{"compound": "film of SrO(100) on Cr2O3(01-12)", "method": "r2SCAN+rVV10", "W_sep [J m⁻²]": 2.50, "d_min (film–substrate) [Å]": 2.07, "interface dipole barrier [eV]": -2.91}
{"compound": "film of MgAl2O4(110) on Bi2S3(100)", "method": "r2SCAN+rVV10", "W_sep [J m⁻²]": 0.625, "d_min (film–substrate) [Å]": 2.41, "interface dipole barrier [eV]": 0.515}
{"compound": "film of PtSi(011) on Bi2O2Se(112)", "method": "r2SCAN+rVV10", "remark": "this method failed a lab check: work of separation", "W_sep [J m⁻²]": 1.87}
{"compound": "I4/mmm SrO2(001) on Fm-3m PbF2(111)", "method": "r2SCAN+rVV10 with HSE06 band edges", "valence-band edge of SrO2 above that of PbF2 [eV]": 1.47, "conduction-band edge of SrO2 above that of PbF2 [eV]": 0.745}